Calculated properties

compound	symmetry	system	method	remark	result	experiment
orthorhombic ordered W0.5Mo0.5Te2	Pmmn	atomically thin sheet, 1 layer	PBE	-	EA 3.57 eV	-
orthorhombic ordered Ga0.5Al0.5P	Pmc2_1	P-site Ge (site 1 of 2), 1 in 16	r2SCAN	-	ΔE_sub 2.37 eV	-
Ni2GeSi	P21/m	-	PBE	-	closest atom–atom distance 2.289 Å	-
orthorhombic Cs2CuNbSe4	Fddd	(1 0 0) face, 5.7 Å film	MACE-MPA-0 (machine-learned potential)	-	E_surf 0.63 J/m^2	-
trigonal InGa2As3	P3m1	neutral Ga-site vacancy (site 2 of 2), 24-atom cell	PBE	-	average displacement of first-nearest-neighbor atoms away from the defect site -0.242 Å; largest host-atom relaxation distance 0.473 Å	-
orthorhombic ordered Sn0.5Ge0.5Se	Pmc2_1	atomically thin sheet, 1 layer	HSE06@PBE	-	calculated bandgap 1.55 eV	-
monoclinic ZnPS3	C2/m	atomically thin sheet, 1 layer	r2SCAN+D3(BJ)	-	effective mass of electrons 0.30 m_e	-
LaYO2I2	Imma	sheet, 1 layer	HSE06@PBE	-	calculated bandgap 4.78 eV	-
SnGeBi4Te8	Cm	-	SevenNet-l3i5+D3(BJ) (machine-learned potential)	-	Voigt–Reuss–Hill shear modulus 16.41 GPa; Hill Young's modulus EH 43.87 GPa	-
TlSbPBr	R3m	(11-20) surface, 7.9 Å film	PBEsol	-	IP 4.28 eV	-
trigonal TaW2MoN4	P-3m1	Ta-site Bi, 1 in 4	rVV10	doubtful: it includes the strain energy of another functional's geometry	ΔE_sub 6.00 eV	-
trigonal Ge3Si2C3	P3m1	(11-20) face, 6.6 Å film	PBE	-	E_surf 0.75 J/m^2	-
orthorhombic TlIn3SbBi3	Amm2	-	r2SCAN	-	electronic density of states near the Fermi level (within about 0.4 eV) 0.341 states/eV per atom	-
monoclinic zirconium(IV) oxide	P2_1/c	(0 1 0) face, 7.8 Å film	PBEsol	-	average nearest-neighbor distance 2.016 Å; separation of the film's two opposite outermost atomic planes 6.805 Å; closest atom–atom distance 1.920 Å	-
zinc-blende GaAs	F-43m	-	PBE0@PBE	-	calculated bandgap 1.48 eV	band gap 1.42 eV (zincblende, 298 K)
ZrNbCN	R3m	(11-20) surface, 6.4 Å film	PBEsol	doubtful	electronic density of states near the Fermi level (within about 0.2 eV) 0.429 states/eV per atom	-
WC-type VN	P-6m2	C substituting for N, 25% C	PBEsol	doubtful	electronic density of states near the Fermi level (within about 0.4 eV) 0.472 states/eV per atom	-
zircon-type yttrium vanadate	-	(1 0 0) face, 7.1 Å film	optB86b-vdW	doubtful: it includes the strain energy of another functional's geometry	E_surf 0.73 J/m^2	-
Pd7PtGe4Si4	Pm	-	PET-OMat-S (machine-learned potential)	-	bulk modulus B 135 GPa	-
Ti2VTa2C5	R-3m	Pb substituting for Ta, 16.7% Pb	PBEsol	-	electronic density of states near the Fermi level (within about 0.4 eV) 0.341 states/eV per atom	-
monoclinic In2GaAlN4	Pm	-	PBEsol	doubtful: it includes the strain energy of another functional's geometry	mixing enthalpy with respect to Pm Ga3AlN4 and Pm In3AlN4 -3.325 meV/atom	-
monoclinic SnGeSb4Te8	P2/m	atomically thin sheet, 1 layer	rev-vdW-DF2	-	average nearest-neighbor distance 3.018 Å; separation of the outermost nuclei along the surface normal 11.06 Å; lattice constant a 4.306 Å; unit-cell parameter b 7.477 Å	-
monoclinic SnSi5Ge5C	Pm	Si-site In (site 1 of 5), 1 in 10	PBEsol	-	electronic density of states near the Fermi level (within about 0.4 eV) 0.125 states/eV per atom	-
monoclinic Y3LuO6	Cm	-	r2SCAN	-	calculated density 6.705 g cm⁻³; average nearest-neighbor distance 2.243 Å; lattice constant a 13.23 Å; unit-cell parameter b 3.636 Å; c-axis length 6.289 Å; β angle of the conventional unit cell 118.3 deg	-